Compound, Method, Remark, Activation energy for adatom exchange with a surface atom [eV]
single Co adatom on the Al_0.75Ga_0.25 top layer of Al(111), PBEsol, "not checked against measurements; a lower route may have been missed; the adatom is metastable, as it's lower once it enters or rearranges the surface; functionals disagree on its spin; the added element's arrangement is assumed", 0.214